Calculated properties

## ZnAl2Se3Te (space group P1, #1)
DFT-r2SCAN results
static dielectric constant: 9

## KLi2SbSe2S2 (space group Fmm2, #42)
DFT-PBEsol results
longitudinal speed of sound in a polycrystal: 3.504 km/s
transverse speed of sound in a polycrystal: 1.935 km/s
elastic Debye temperature: 219.9 K

## Li2TaNbO6 (space group Imm2, #44)
AM05 results
hole mass (harmonic mean over directions): 1.667 m_e

## ZrMoZn4 (space group F-43m, #216), biaxially strained by +1% in the (111) plane
DFT-HSE06 results
density of states within about 0.2 eV of the Fermi level: 0.343 states/eV per atom
energy relative to the unstrained cell: 2.591 meV/atom
mean in-plane stress, positive in tension: 2.675 GPa

## Ba2SnF8 (space group C2/m)
r2SCAN+D3(BJ)-ATM results
mean electronic relative permittivity: 2.146
long-wavelength refractive index (mean over directions): 1.465

## Zn2LaCu (space group F-43m, #216)
LAK results
density of states within about 0.2 eV of the Fermi level: 0.431 states/eV per atom
mean Fermi velocity: 4.998 10⁵ m/s

## SrAlGaB2O7 (space group R3, #146), biaxially strained by -1.5% in the (0001) plane
DFT-r2SCAN results
lowest optical phonon at the zone centre (negative if imaginary): -40.81 cm⁻¹

## BaAg2HfSe4 (space group I222, #23)
DFT-HSE06 results
computed band gap: 1.4 eV

## Mg2V2O7 (space group C2/m, #12), biaxially strained by -0.5% in the (100) plane
DFT-HSE06 results
computed smallest direct gap: 4.241 eV

## TiWInC (space group P-6m2, #187)
DFT (LDA) results
density of states within about 0.2 eV of the Fermi level: 0.472 states/eV per atom

## CdAlInS4 (space group I-4, #82)
DFT-HSE06 results
formation energy: -0.8 eV per atom

## orthorhombic ZnGeN2 (space group Pna21), +1.5% biaxial strain in the (001) plane
B3PW91 results
computed band gap: 3.4 eV
measured: unstrained ZnGeN2 (Pna21): band gap = 3.2 eV